DFT results

* magnesium cadmium zinc oxide (MgCdZn6O8) in Cm, P at the O position (site 2 of 6), 1 out of 16: PBEsol substitution energy 4.5 eV
* Ga2BP3 in Pm: revPBE+D3 theoretical widest gap near the Fermi level 0.834 eV, theoretical gap between filled and empty levels 0.834 eV
* indium gallium antimonide (InGaSb2) in Cm, (010)-oriented surface, t_film = 11.4 Å: PBEsol surface energy 0.4 J/m2
* rock-salt PbS, (001)-oriented surface, t_film = 9.0 Å: PBE ionization energy 4.5 eV; vs experiment: PbS (Fm-3m): ionisation energy = 5 eV (photoemission threshold)
* 2H-CuInO2 in P63/mmc, (11-20) surface, 5.0 Å film: PBEsol mean distance to the nearest neighbour 1.881 Å, distance between the film's outermost nuclei 3.270 Å, shortest distance between two atoms 1.794 Å
* zirconium tantalum carbide (ZrTa3C4) in P21/m, (010)-oriented surface, t_film = 4.8 Å: PBE surface energy 3.4 J/m2
* Al3N2P in P3m1, neutral P antisite on the Al site (next to 3 N), 24 atoms per supercell, pure elements as reference: PBE formation energy 4.3 eV
* Al4AsSb3 in Cm, (010)-oriented surface, t_film = 6.4 Å: TPSS (remark: doubtful: it includes the strain energy of another functional's geometry) surface energy 0.6 J/m2
* rutile-type ZrO2 in P42/mnm, (100) surface, 12.3 Å film: PW91 ionization energy 7.6 eV
* In3P2As in P3m1: PET-OMat-S (machine-learned potential) volume 27 Å³/atom
* Hf3S5Se in R3, sheet, 2 layers: PBE+D3(BJ) ionization energy 6.1 eV
* WSiC2 in P3m1: r2SCAN density of states within about 0.4 eV of the Fermi level 0.276 states/eV per atom
* zinc carbide (Zn2C) in P42/mnm, (001)-oriented surface, t_film = 8.2 Å: r2SCAN density of states within about 0.2 eV of the Fermi level 0.205 states/eV per atom
* indium aluminum telluride (InAlTe2) in P-6m2: rev-vdW-DF2 theoretical band gap 0.5 eV
* AlGaNAs in P3m1, (11-20)-oriented surface, t_film = 7.2 Å: PBEsol theoretical smallest direct gap 0.470 eV
* Sn2S3Se in Cm: PET-MAD-S 1.6+D3(BJ) (machine-learned potential) formation energy -0.6 eV/atom
* B2 CuSc: PBEsol density of states within about 0.4 eV of the Fermi level 0.799 states/eV per atom, shear modulus (Hill average) 42.96 GPa, Young's modulus (Hill average) 112.5 GPa, elastic constant C11 141.0 GPa, elastic constant C12 77.27 GPa, elastic constant C44 52.46 GPa
* 2H-ScCuO2 in P63/mmc, (11-20) surface, 6.5 Å film: PBE electron affinity 2.2 eV
* Ge3Si in R3m, (11-20) surface, 7.9 Å film, hydrogen-capped: LDA ionization energy 4.6 eV
* Bi2Sb4Se6Te3 in C2/m, isolated sheet, 1L nanosheet: r2SCAN+D3(BJ) hole mass (harmonic mean over directions) 1.073 m_e
* Ruddlesden-Popper Ba2SnO4 in I4/mmm, (001) surface, 6.6 Å film: vdW-DF-cx ionization energy 3.4 eV
* scandium gallium nitride (ScGaN2) in R-3m, neutral vacant Ga site, 28 atoms per supercell, pure elements as reference: PET-OMat-S (machine-learned potential) formation energy 5.0 eV
* Ga3PAsSb in P3m1, neutral vacant Ga site (next to 3 As and 1 Sb), 24 atoms per supercell, pure elements as reference: PET-OMat-S (machine-learned potential) formation energy 2.3 eV
* ZnCdAs4 in F222: PBE (remark: doubtful: it includes the strain energy of another functional's geometry) energy of mixing from CdAs2 and ZnAs2 in the I4122 structure -1.931 meV/atom